DFT results

Crystal  System  Method  Remark  Result
CH2OH on Ru(0001) with 2.0 preadsorbed CH2CHCHCH2 per nm²  slab area 1.02 × 10⁻¹⁴ cm² per cell  rev-vdW-DF2  this method missed its lab check on clean surfaces  ΔEf (vs. CH4(g), H2O(g), H2(g)) 0.96 eV; shift in adsorption energy vs. the clean surface (positive if weaker) 0.18 eV
CH3C(CH)(O)O adsorbed on Ir(100)  -  rev-vdW-DF2  this method missed its lab check  ΔEf (vs. CH4(g), H2O(g), H2(g)) 2.82 eV
atomic H adsorbed on Si-terminated Mo3Si(110) precovered with 4.4 Cl per nm²  1.35 nm² cell  optB88-vdW//rev-vdW-DF2  the same calculation in rev-vdW-DF2 missed its lab check on clean surfaces  formation energy referenced to gas-phase H2 -0.21 eV; shift in adsorption energy vs. the clean surface (positive if weaker) -0.18 eV
RuCl(CO)2 adsorbed on Al/Ru-terminated RuAl(110)  -  r2SCAN+rVV10//rev-vdW-DF2  the same calculation in rev-vdW-DF2 missed its lab check; the slab's lower magnetic state isn't used  formation energy with Ru(s), CH4(g), H2O(g), HCl(g) and H2(g) as reference species 1.30 eV
Al(EtCp)Cl adsorbed on Al-terminated NiAl(100)  -  r2SCAN+rVV10//rev-vdW-DF2  the same calculation in rev-vdW-DF2 missed its lab check; an adsorbate's ring lies on the surface, and has nearly left its metal; some starts fell apart, so it may be short-lived  formation energy ΔEf with respect to solid aluminum and gaseous CH4, HCl and H2 4.12 eV
amorphous gallium zinc oxide (Ga:Zn = 1:5 in atomic ratio) with interstitial chlorine  for EF at the CB minimum and ½Cl2 as the reservoir, at the position where Cl settles at charge -1 as chloride, with bond distances to Zn of 2.38, 2.41 and 2.67 Å  r2SCAN  a learned potential made the glass; not checked against measurements; one site in one model; includes a lasting rearrangement of the glass  energy of formation for charge state -1 -1.87 eV
SiH3SiH2 adsorbed on the silicon-terminated (112) face of tetragonal WSi2 already carrying 9.6 silicon adatoms per square nanometer  slab area 1.24 × 10⁻¹⁴ cm² per cell  RPBE//rev-vdW-DF2  the same calculation in rev-vdW-DF2 missed its lab check on clean surfaces; the surface itself rearranges  ΔE_form (ref. SiH4(g) and H2(g)) -0.07 eV; shift in adsorption energy vs. the clean surface (positive if weaker) 0.34 eV
a-InGaZnO (In:Ga:Zn = 5:1:6) with one O atom replaced by F  O site originally coordinated by Ga (1.87 Å) and three Zn (2.02, 2.10, 2.14 Å), EF at the CBM, referenced to ½F2 and ½O2  r2SCAN  a learned potential made the glass; not checked against measurements; one site in one model; may include the glass's own relaxation; includes a lasting rearrangement of the glass  energy of formation for charge state +1 -1.79 eV